Computed values

compound & symmetry & system & method & remark & formation energy [eV/atom] & experiment \\
\hline
rhombohedral ScLuS$_{3}$ & R$\bar{3}$c, no. 167 & - & DFT-PBE & - & -1.74 & - \\
orthorhombic LaNiGeSi & Pnma, no. 62 & - & DFT-PBE & - & -0.75 & - \\
Mo4Cr2CN & P-3m1 & - & optB88-vdW & doubtful: it includes the strain energy of another functional's geometry & 0.07 & - \\
trigonal HfSi$_{3}$C$_{2}$Ge$_{2}$ & P3m1, no. 156 & - & DFT-PBE & doubtful: it includes the strain energy of another functional's geometry & 0.06 & - \\
cubic MgMnO$_{3}$ & Pm$\bar{3}$m, no. 221 & - & DFT-PBEsol & - & -1.79 & - \\
orthorhombic NaLiTa$_{2}$O$_{6}$ & Pmm2, no. 25 & - & DFT-PBE & doubtful: it includes the strain energy of another functional's geometry & -2.66 & - \\
orthorhombic Ca$_{2}$Zr$_{2}$Se$_{3}$Te$_{3}$ & Amm2, no. 38 & - & DFT (LDA) & doubtful: it includes the strain energy of another functional's geometry & -1.13 & - \\
rhombohedral Sn$_{2}$Pd$_{3}$Ge & R$\bar{3}$m, no. 166 & - & SevenNet-0 (machine-learned potential) & - & -0.36 & - \\
rhombohedral GaAlO$_{3}$ & R3m, no. 160 & - & rSCAN & - & -2.65 & - \\
senarmontite (antimony sesquioxide) & - & - & r²SCAN+D3(BJ) & - & -1.49 & formation enthalpy = -1440.6 kJ/mol for Sb4O6 (cubic, 298 K) \\
HfTaO4 & R-3m & - & DFT-PBEsol & doubtful: it includes the strain energy of another functional's geometry & -2.93 & - \\
trigonal ordered W$_{0.5}$Mo$_{0.5}$N & P$\bar{3}$m1, no. 164 & - & DFT-PBEsol & - & -0.52 & - \\
trigonal ordered Cd$_{0.5}$Zn$_{0.5}$S & P3m1, no. 156 & P3m1 ordering, 12% unlike pairs & DFT-PBE & doubtful: it includes the strain energy of another functional's geometry & -0.70 & - \\
trigonal WMoSe$_{2}$Te$_{2}$ & P3m1, no. 156 & - & rev-vdW-DF2 & - & -0.35 & - \\
orthorhombic Be$_{2}$CrO$_{4}$ & Pbam, no. 55 & - & PBE+U & - & -2.46 & - \\
HfGeO4 & Pmmn & - & DFT-PBEsol & - & -2.49 & - \\
CdSnSb2 & I-42d & - & DFT-r2SCAN & doubtful: it includes the strain energy of another functional's geometry & -0.08 & - \\
Zr$_{3}$SnS$_{8}$ & - & 2D slab & SevenNet-l3i5 (machine-learned potential) & - & -1.22 & - \\
Y2Fe12P7 & P-3 & - & DFT-PBE & - & -0.69 & - \\
tetragonal EuCuC$_{4}$ & I4/mmm, no. 139 & - & PBE+U & - & 0.74 & - \\
tetragonal Sr$_{3}$Zr$_{2}$SnO$_{9}$ & P4/mmm, no. 123 & - & DFT-r2SCAN & - & -3.23 & - \\
BiLaO3 & R3c & - & DFT (LDA) & doubtful: it includes the strain energy of another functional's geometry & -2.61 & - \\
monoclinic ZrSn$_{2}$Se$_{6}$ & C2/m, no. 12 & - & rev-vdW-DF2 & - & -0.64 & - \\
CdZnSSe & Pmm2 & - & DFT-PBE & - & -0.68 & - \\
monoclinic La$_{3}$Ga$_{2}$Al$_{2}$Cl & Cm, no. 8 & - & RPBE & doubtful: it includes the strain energy of another functional's geometry & -0.91 & - \\
IrRh2Al3 & Cmmm & - & DFT-r2SCAN & doubtful: it includes the strain energy of another functional's geometry & -1.14 & - \\
NiAs & Cmc21 & - & PET-OMat-S (machine-learned potential) & doubtful & -0.28 & NiAs (hexagonal, P63/mmc): formation enthalpy = -72 kJ/mol, or -0.373 eV/atom (298 K) \\
triclinic GaAlInP$_{3}$ & P1, no. 1 & - & DFT-r2SCAN & - & -0.53 & - \\
Pb2SiC & P-6m2 & - & DFT (LDA) & - & 2.17 & - \\
monoclinic ordered Ge$_{0.75}$Sn$_{0.25}$ & P2/m, no. 10 & - & PET-OMat-S (machine-learned potential) & - & 0.05 & - \\
AlNbAs2Br2 & P2/m & - & r²SCAN+D3(BJ) & - & -0.42 & - \\
IrNiSi4 & R-3m & - & DFT-PBEsol & - & -0.51 & - \\